DFT results

| Compound | System | Method | Remark | Result |
|---|---|---|---|---|
| F⁻ attack on a Si(OH)₃-OSi(OH)₃ cluster representing SiO₂ with Si–O bond rupture in aqueous medium | 1 further explicit water, etchant at 1 mol/L, associative path | PBE0-D3(BJ)/SMD//B3LYP-D4 | this method missed its lab check; the change with temperature is unreliable; with so few waters the separated reactants lie too high, so the etchant seems too reactive | per-bond log10 TST rate (rate in s⁻¹) for 1 M etchant at T = 80 °C 5.1 |
| Si–Si bond cleavage in SiH₂(SiH₃)-SiH₃ (a cluster model of silicon) via acid hydrolysis with aqueous H₃O⁺ | 3 further explicit waters, etchant at 1 mol/L, direct path with no adduct | PBE0-D3(BJ)/SMD//B3LYP-D4 | this method missed its lab check; the change with temperature is unreliable; probably too high, as the hydronium must stay beside the bond | per-bond log10 TST rate (rate in s⁻¹) for 1 M etchant at T = 80 °C -14.5; per-bond log10 TST rate (rate in s⁻¹) for 1 M etchant at T = 160 °C -11.2 |
| splitting of Si(CH₃)₂F–OSiH₃ (a cluster mimicking low-k organosilica) at the Si–O bond by HF under aqueous conditions | 3 further explicit waters, etchant at 1 mol/L, associative path | DLPNO-CCSD(T)/CBS//B3LYP-D4 plus ωB97M-V/SMD solvation | this method missed its lab check; the change with temperature is unreliable | per-bond log10 TST rate (rate in s⁻¹) for 1 M etchant at T = 80 °C -0.6 |
| aqueous cleavage of the Si-O bond of Si(OH)3-OH by HO2⁻ (keeping its O-O bond) | 3 further explicit waters, etchant at 1 mol/L, associative path | PBE0-D3(BJ)/SMD//B3LYP-D4 | this method missed its lab check; the change with temperature is unreliable | per-bond log10 TST rate (rate in s⁻¹) for 1 M etchant at T = 80 °C 3.5 |
| Ge-Ge bond cleavage by F⁻ in the germanium cluster model Ge(GeH₃)F₂-GeH₃ in water | 3 further explicit waters, etchant at 1 mol/L, associative path | ωB97M-V/C-PCM//B3LYP-D4 | this method missed its lab check; the change with temperature is unreliable; B3LYP-D4 and ωB97M-V disagree, so the saddle may be misplaced; ωB97M-V's barriers for Ge and SiGe are far above those from measured etch rates | per-bond log10 TST rate (rate in s⁻¹) for 1 M etchant at T = 80 °C -5.1 |
| aqueous reaction Si(OH)₃-NHSiH₃ + H₃PO₄ + H₃O⁺ (Si–N cleavage, silicon nitride cluster model) | 3 further explicit waters, etchant at 1 mol/L, its parts already together, associative path | LC-ωPBE-D3(BJ)/SMD//B3LYP-D4 | this method missed its lab check; the change with temperature is unreliable; ωB97M-V's Si-N barriers are far below those from measured etch rates | log10 of the per-bond transition state theory rate in s⁻¹ at 80 °C with 1 M preformed etchant complex 6.6; log10 of the per-bond transition state theory rate in s⁻¹ at 160 °C with 1 M preformed etchant complex 5.8 |
| reaction in which peracetic acid oxidizes the Si–Ge bond of the SiGe model cluster Si(GeH₃)(OH)₂–GeH₃ in water | 3 further explicit waters, etchant at 1 mol/L, multistep oxidation | r2SCAN-D4/SMD//B3LYP-D4 | this method missed its lab check; the change with temperature is unreliable; ωB97M-V's barriers for Ge and SiGe are far above those from measured etch rates | per-bond log10 TST rate (rate in s⁻¹) for 1 M etchant at T = 80 °C 2.8 |
| aqueous cleavage of the Si-N bond of Si(OSi(OH)3)(OH)2-NHSiH3 (a cluster model of nitride with silica on it) by water | 3 further explicit waters, in pure water, associative path | r2SCAN-D4/SMD//B3LYP-D4 | this method missed its lab check; the change with temperature is unreliable; ωB97M-V's Si-N barriers are far below those from measured etch rates | log10 of the reaction rate per bond in 1/s from the Eyring equation for pure water at 80 °C 1.7; log10 of the reaction rate per bond in 1/s from the Eyring equation for pure water at 160 °C 1.9 |
| H₃PO₄-facilitated water attack on cluster-modeled SiO₂ (Si(OH)F₂-OSiH₃) with Si-O bond rupture in an aqueous medium | 3 further explicit waters, etchant at 1 mol/L, associative path | r2SCAN-D4/SMD//B3LYP-D4 | this method missed its lab check; the change with temperature is unreliable | per-bond log10 TST rate (rate in s⁻¹) for 1 M etchant at T = 80 °C 3.6; per-bond log10 TST rate (rate in s⁻¹) for 1 M etchant at T = 160 °C 3.3 |
| Si(OSiH₃)₃-NHSiH₃ + OH⁻ reaction in water (Si–N cleavage, silicon oxynitride cluster model) | 3 further explicit waters, etchant at 1 mol/L, associative path | LC-ωPBE-D3(BJ)/SMD//B3LYP-D4 | this method missed its lab check; the change with temperature is unreliable; ωB97M-V's Si-N barriers are far below those from measured etch rates | per-bond log10 TST rate (rate in s⁻¹) for 1 M etchant at T = 80 °C 3.8 |
| aqueous-phase rupture of the Ti–O linkage in Ti(OH)₃-OTi(OH)₃, a cluster mimicking TiO₂, by a pair of HF molecules | 3 further explicit waters, etchant at 1 mol/L, its parts already together, a path on which the metal first binds the new group | r2SCAN-D4/SMD//B3LYP-D4 | this method missed its lab check; the change with temperature is unreliable; the metal has fewer neighbors than in many solids, so may react far more easily than its film; the metal may hold too few waters; ωB97M-V's barriers on metals are below measured ones; forms with a further bridge, which can be much lower, were left out | log10 of the per-bond transition state theory rate in s⁻¹ at 80 °C with 1 M preformed etchant complex 6.9 |
| the aqueous cleavage of the Si-Br bond of SiH(SiH3)2-Br (a cluster model of silicon after a halogen's etch) by HF2⁻ | 3 further explicit waters, etchant at 1 mol/L, associative path | PBE0-D3(BJ)/SMD//B3LYP-D4 | this method missed its lab check; the change with temperature is unreliable | per-bond log10 TST rate (rate in s⁻¹) for 1 M etchant at T = 80 °C 3.1 |
| wet-etch reaction in which aqueous OH⁻ breaks the Si-Si bond of silicon modeled as a SiH(SiH₃)F-SiH₃ cluster | 3 further explicit waters, etchant at 1 mol/L, associative path | ωB97M-V/C-PCM//B3LYP-D4 | this method missed its lab check; the change with temperature is unreliable; rough, as its top isn't a saddle | per-bond log10 TST rate (rate in s⁻¹) for 1 M etchant at T = 80 °C 6.0 |
| aqueous cleavage of the Si-N bond of Si(NH2)3-NH2 (a cluster model of silicon nitride) by acetic acid | 3 further explicit waters, etchant at 1 mol/L, associative path | r2SCAN-D4/SMD//B3LYP-D4 | this method missed its lab check; the change with temperature is unreliable; ωB97M-V's Si-N barriers are far below those from measured etch rates | per-bond log10 TST rate (rate in s⁻¹) for 1 M etchant at T = 80 °C 9.2 |
| B–O hydrolysis by H2O(l) in borosilicate glass modeled as the B(OH)₂–OSi(OH)₃ cluster | 3 further explicit waters, in pure water, associative path | ωB97M-V/C-PCM//B3LYP-D4 | this method missed its lab check; the change with temperature is unreliable | log10 of the reaction rate per bond in 1/s from the Eyring equation for pure water at 80 °C 2.6; log10 of the reaction rate per bond in 1/s from the Eyring equation for pure water at 160 °C 2.7 |
| nucleophilic cleavage of the Si–Br bond in SiH(SiH₃)₂–Br (a cluster model for Si following a halogen etch) by the F⁻ anion in aqueous media | 3 further explicit waters, etchant at 1 mol/L, associative path | ωB97M-V/C-PCM//B3LYP-D4 | this method missed its lab check; the change with temperature is unreliable; rough, as its top isn't a saddle | per-bond log10 TST rate (rate in s⁻¹) for 1 M etchant at T = 80 °C 5.7 |